Formula  Symmetry  System  Functional  Remark  Result
oxidation of the Si–Ge bond in the SiGe cluster model Si(OH)3-Ge(SiH3)3 by H2O2 in aqueous solution  -  reactants plus 3 explicit H2O, etchant conc. 1 M, multistep oxidative route  ωB97M-V/C-PCM//B3LYP-D4  this method missed its lab check  ΔG of the reactant complex vs. separated reactants (25 °C) 19.0 kJ/mol; ΔG_IM relative to the sum of the isolated reactants (adduct intermediate, T = 25 °C) 74.8 kJ/mol; relative Gibbs energy of transition state 2 (separated reactants = 0), Ge–O formation with Si–Ge and O–O cleavage and 2 H transfers, 25 °C 86.7 kJ/mol; Gibbs energy ΔG of the post-reactive complex relative to the reactants at infinite separation (25 °C) -431.8 kJ/mol
TaN  P-6m2  free-standing 3.03 nm thick (0001) film, 21 atomic layers, both faces Ta-terminated, 300 K, current along [11-20]  PBEsol on rescaled r2SCAN geometries  not checked against measurements; functionals differ widely on its moments  width-normalized ballistic conductance 9.59 G₀/nm; G_ballistic/A 0.246 ×10¹⁵ S/m²; per-area ballistic conductance ratio (G/A)/(G/A)_bulk 5.31; conductivity relative to bulk at the same constant relaxation time 4.89
CH3(ads) on Al3Ti(110) (Al-term., 3.6 N(CH3)2/nm² preadsorbed)  -  lateral cell area: 1.4 nm²  rev-vdW-DF2  -  net adsorbate charge (Bader partitioning of the electron density) -0.74 e; ΔΦ_ads 0.12 eV; highest harmonic vibrational frequency of the adsorbate 2995 cm⁻¹
zinc-blende CdTe  No. 216  rhenium atom occupying a cadmium lattice site, M_tot = 0 μ_B at q = +1, M_tot = 1 μ_B at q = 0, metastable state at q = 0  HSE06  a lower electronic state was found; such values missed their lab check  luminescence band width at 0 K for capture of a hole by the defect with charge 0 0.12 eV
Ti2CN  I41/amd  Sn migration by the interstitial mechanism, an ordered alloy  optB86b-vdW on r2SCAN geometries  not checked against measurements  migration barrier within the (001) plane 2.85 eV; activation energy for migration in three dimensions 3.05 eV; dissolution energy of Sn at the rate-limiting saddle point (reference: bulk tin) 15.07 eV
an antiparallel bilayer of CdI2-type ZnCl2 on PtS2 in AbC BaC stacking  -  sites lettered from the bottom, anions in capitals, strained to a common lattice  rev-vdW-DF2  not checked against measurements  energy referenced to the AbC AcB stacking order 0.58 meV per unit cell; distance from the top atomic plane of the lower layer to the bottom atomic plane of the upper layer 3.071 angstrom; out-of-plane potential difference (top minus bottom, in vacuum) 133.2 mV; interlayer shear mode of rigid layers 16.2 cm⁻¹; rigid-layer LBM frequency 32.4 cm⁻¹
gas-phase ligand exchange Ru(EtCp)(dmpd) + AlCl3 → Ru(EtCp)Cl + Al(dmpd)Cl2  -  dmpd: 2,4-dimethylpentadienyl  ωB97X-D3(BJ)  -  molar entropy of the transition structure for elementary step 1 of 2 on the singlet PES relative to the separated reactants (298 K, 1 bar) -195.6 J/(mol K); zero-point vibrational energy (ZPVE) of the transition state relative to the separated reactants for singlet step 1 of 2 2.8 kJ/mol
bimolecular gas-phase abstraction step NH2 + Si(CH3)4 → NH3 + Si(CH2)(CH3)3  -  -  transition-state theory with Eckart tunneling on ωB97M-V//ωB97X-D3(BJ)  -  base-10 logarithm of the high-pressure-limit probability of reaction per collision at 100 °C -7.1; base-10 logarithm of the high-pressure-limit probability of reaction per collision at 200 °C -6.5; base-10 logarithm of the high-pressure-limit probability of reaction per collision at 300 °C -6.0; base-10 logarithm of the high-pressure-limit probability of reaction per collision at 400 °C -5.6
dissociation of adsorbed CH3CH2I into adsorbed CH2CH2I and H on Rh(111) at an EtCp precoverage of 1.9 nm⁻²  -  lateral cell area: 1.57 nm²  harmonic transition-state theory on rev-vdW-DF2  this method missed its lab check on clean surfaces' barriers; the barrier may be too high, as the path starts above the reactants' lowest state; any barrier to entering the layer is left out; only an estimate, as no saddle converged; may be too fast, as any rise to the separated fragments isn't counted; a reactant or product has no intact minimum; further bonds break past the saddle  log10 of the reactive sticking coefficient at 300 °C, neglecting site blocking by the layer -1.7
InGaZnO4  P2/m  Hf on In's site next to a vacancy of Ga, with its cations ordered, on the In site with 6 O neighbours at a mean 2.19 Å, net spin 2 μB at charge 0 and 1 μB at charge -1  r2SCAN  one charge is never the lowest (negative U)  ΔQ in the one-dimensional configuration coordinate diagram (0/-1) 1.95 amu^½ Å; max. atomic displacement, 0/-1 0.12 angstrom
pristine monoclinic HfO2(-111)  -  one impact of a neutral 50 eV Ar atom, incident 30° off normal, on a line 0.55 Å from Hf 1.2 Å below the top and 1.68 Å from O 0.6 Å below the top, slab at 0 K  r2SCAN molecular dynamics  one trajectory, not a mean  maximum depth d_max of Ar below the topmost host atom (negative above it) -0.03 angstrom; nearest approach of the impinging particle to any hafnium atom 1.41 angstrom; nearest approach of the impinging particle to any oxygen atom 1.86 angstrom; maximum recoil energy E_r,max of O slab atoms 2.23 eV; maximum recoil energy E_r,max of Hf slab atoms 19.18 eV
α-cristobalite SiO2(101) with a single-silanol density of 4.9 nm⁻²  -  band of the symmetric C-H stretch of CH3 bonded to Si (3 modes per cell) at the reacting site before the step O-SiMe3* + SiH(NMe2)3 → O-SiH(NMe2)2* + SiMe3(NMe2) (earlier: SiMe3(NMe2) binds at O-H and loses NMe2 as HNMe2), A_cell = 1.6 nm²  PBEsol  -  mean internuclear distance r of the bonds taking part in the stretch 1.104 angstrom